r²SCAN run on BaNd2ZnO5 (space group I4/mcm) (remark: 4f moments left out) finished: magnetic moment = 0.00 μB per atom
r²SCAN run on Cs₂TeBr₆ (space group P3̄m1, no. 164) finished: change of the mean refractive index with pressure = 100.45 10⁻³ per GPa, largest acousto-optic figure of merit for longitudinal sound = 284.75 10⁻¹⁵ s³/kg, largest Brillouin figure n⁷p²/ρv = 1435.7 10⁻⁹ m² s/kg
r2SCAN+rVV10, averaged at 300 K run on GaAlSe₃ (space group Cc, no. 9) finished: mean hole mass = 1.18 mₑ
r2SCAN+rVV10 run on CsIBr (space group I4/mmm, no. 139) finished: density = 4.00 g/cm³, energy above competing phases = 30 meV/atom, cohesive energy = 2.60 eV/atom